Simulation summary

[r2SCAN] cubic titanium trialuminide, Ir(Al) center, 1 of 24 replaced: unit cell dimension a = 3.946 Å, ⟨dNN⟩ (dopant site, 12-fold coordination) = 2.748 Å, volumetric strain based on volume per atom = -0.734 %
[HISS] rhombohedral As3GeTe3Y8 [R-3m], V(Y)^{0} center (6-fold site), 30-site supercell: DOS near EF (about ±0.4 eV) = 0.279 states/eV per atom
[WC] tetragonal Ag2MgPt5(100) surface [I4/mmm], film thickness 9.8 Å: DOS near EF (about ±0.2 eV) = 0.753 states/eV per atom
[PET-OMat-S (machine-learned potential)] trigonal ordered PtSe1.75Te0.25 [P3m1], As(Se) center (site 1 of 7), 1 of 21 replaced (remark: doubtful: it includes the strain energy of another functional's geometry): substitutional energy = 0.33 eV